cubic BAs in F-43m, cubic, W<sub>B</sub> center, q = -1, W displaced from the lattice site on relaxation, similar to a vacancy–interstitial complex
functional: r²SCAN
remark: rough, as its electronic state depends on the k-points
W–As distance for the 2nd to 3rd nearest As atoms among the neighbors of W and of its initial site: 2.48 Å
W–As stretching force constant for the 2nd to 3rd nearest As atoms among the neighbors of W and of its initial site: 9.5 eV/Å²
distance r(W–As) to the 4th–5th closest As (counting the neighbours of W and those of its starting position): 2.59 Å
W–As stretching force constant for the 4th to 5th nearest As among the neighbors of W and of its initial site: 8.2 eV/Å²
interatomic distance between W and the 6th nearest of the arsenic atoms neighboring it or its starting position: 2.64 Å
k<sub>stretch</sub>(W–As) for the 6th closest As to W among those adjacent to it or to its initial site: 7.5 eV/Å²